InP(110) + 8.2 Br/nm² (adsorbed on the bare surface), reaction 1/2 Br2(g) → Br(surface), cell area 1.47 nm² by rev-vdW-DF2//r²SCAN+rVV10 (remark: r2SCAN+rVV10 missed its lab check on metals; a rebuilt layer, which a real surface needn't reach) => mean reaction energy (from zero up to this coverage) -1.42 eV, mean reaction energy (from 5.4 per nm² up to this coverage) -1.10 eV
cubic ZnS, sulfur–zinc divacancy, charge -2, atom: S with 3 Zn at 2.26 Å, 2.2 Å from the defect by r2SCAN => Bader charge of S (ground state) -0.91 e, change in the Bader charge of S (from the perfect crystal) 0.03 e
CoSi (No. 198), freestanding 1.75-nm-thick (100)-oriented thin film, 32 atomic planes, top and bottom both Co/Si-terminated, each 0.87 Å from the next Co/Si layer inward as cut, ordered overlayer of 5.2 H adatoms per nm² on the upper surface by RPBE on rescaled r²SCAN geometries (remark: functionals differ widely on its moments) => density of states at the Fermi level (per atom of the conductor) 0.458 states/(eV atom)
Al$_{3}$O$_{3}$N with an amorphous structure, reaction Al-O + HCl → Al-Cl + H-O of one molecule with one Al-O bond, one site chosen for a low TS energy: bond length 1.95 Å, Al under attack bound to 4 O and 1 N, departing O bound to 3 Al at 109° and 138° from the bond by PBE0-D3(BJ) on r²SCAN+rVV10 geometries (remark: a learned potential made the glass; the molecule falls apart with no barrier) => computed gap of the cell at Γ (in the product) 5.61 eV
Si, defect pair of a substitutional Pt dopant and a substitutional S dopant, charge 0, spin 1, about C3v symmetry, nucleus: Si with 4 Si at 2.36 Å, 3.8 Å from the atom with the most spin, mean of 6 alike by r²SCAN on HSE06 geometries (remark: the ground state is unsure; sensitive to the k-mesh) => net spin on the atom (in its Voronoi cell) 0.045 electrons
reaction Sc(Me-amd)3(g) + SiH4(g) → ScSi(s) + 3 C2H2(g) + 6 HCN(g) + 19/2 H2(g), Me-amd: N,N'-dimethylacetamidinate by r²SCAN+rVV10//rev-vdW-DF2 (remark: this method missed its lab check, putting depositions too far uphill) => electronic reaction energy 22.70 eV, reaction free energy with each gas at 1 bar (200 °C) 9.36 eV, reaction free energy with each gas at 1 bar (300 °C) 7.08 eV, reaction free energy with each gas at 1 bar (400 °C) 4.78 eV
an extra Si atom in amorphous Ru50Ti50, relaxed from the largest voids, mean over sites by RPBE on r²SCAN geometries (remark: not checked against measurements; a learned potential made the glass; the glass settled further at some sites) => solution energy (against bulk Si) -1.06 eV
near-interfacial O_i defect in the SiO$_{2}$-on-4H-SiC(11$\bar{2}$0) structure, d = 0.8 Å from interface 1 into a-SiO$_{2}$, bonding: 2 Si (q = +1), 2 Si (q = -2) by r2SCAN (remark: one site in one model; one charge is only metastable; its rebonding leaves an atom further out short of a bond; the defect moves or rebonds away from this site; its depth differs with its charge; the same calculation in HSE06 missed its lab check) => transition level above valence band of 4H-SiC (0/-1) -0.01 eV
gaseous Os(OH)2, name: dihydroxoosmium by G0W0@ωB97X-D3(BJ)//ωB97X-D3(BJ) (remark: not checked against measurements; a ground state's spin is unsure) => binding energy of occupied level 13 (counted from the highest, with levels of like energy grouped) 18.8 eV, binding energy of occupied level 14 (counted from the highest, with levels of like energy grouped) 31.0 eV, binding energy of occupied level 15 (counted from the highest, with levels of like energy grouped) 31.5 eV
pre-reactive complex for the protonolysis reaction WO$_{2}$Cl$_{2}$ + PH$_{3}$ → WO$_{2}$(PH$_{2}$)Cl + HCl in the gas phase, total electron spin 0 by ωB97X-D3(BJ) => W-Cl distance (bond that the reaction breaks) 2.37 Å, W-Cl Mayer bond order (bond that the reaction breaks) 0.86, H-P distance (bond that the reaction breaks) 1.40 Å, H-P Mayer bond order (bond that the reaction breaks) 0.95, W-P distance (bond that the reaction forms) 2.57 Å, W-P Mayer bond order (bond that the reaction forms) 0.59
F-decorated V_O near the interface between the (100) face of orthorhombic Hf$_{0.5}$Zr$_{0.5}$O$_{2}$ and amorphous SiO$_{2}$, at a depth of 3.0 Å in orthorhombic Hf$_{0.5}$Zr$_{0.5}$O$_{2}$, measured from interface 1 by HSE06 (remark: one site in one model; not checked against measurements) => binding energy (positive if bound) relative to interstitial F 3.5 Å into the orthorhombic Hf0.5Zr0.5O2 (Fermi level at the CBM of orthorhombic Hf0.5Zr0.5O2) -0.58 eV
Mg_ad on free-standing ML 2H-MoTe$_{2}$ by rev-vdW-DF2 (remark: not checked against measurements) => binding energy of the free neutral atom to the sheet (positive if bound) 0.30 eV